{"formula": "intermetallic Ti₄Ag", "sg": "I4/mmm", "xc": "MACE-MPA-0 (machine-learned potential)", "volume [Å³/atom]": 17.4}
{"formula": "A15 Nb3Pt", "sg": "Pm-3n", "xc": "TASK", "density of states within about 0.4 eV of the Fermi level [states/eV per atom]": 1.026}
{"formula": "intermetallic FeCoPt₆", "sg": "Fm3̄m", "case": "1 + 1 superlattice", "xc": "LDA (VWN)", "density of states within about 0.4 eV of the Fermi level [states/eV per atom]": 1.237, "spin polarisation near the Fermi level [%]": -40.34, "largest spin moment on one atom [μB]": 3.088}
{"formula": "SrSbO₂Br", "sg": "P2₁/m", "xc": "DFT (PBEsol)", "volume [Å³/atom]": 21.9}